Simulation summary

According to r2SCAN on r2SCAN+rVV10 geometries, a surface Hf atom (bonded to 6 O, and to Cl of the adsorbate; 1.1 Å below the adsorbate-free surface's top heavy atom) beside reacted SiMe3Cl (split into C3H9Si (on O) and Cl (on Hf)) on clean monoclinic HfO2(001) surface (adsorbed at a surface density of 0.95 × 10¹⁴ per cm²) (remark: the surface is metastable, as it has a lower form; other products may be lower) has an initial-state Bader charge of Hf (no core hole) of 2.60 e and a q_Bader(Hf) with the core hole (hole charge included) of 2.72 e.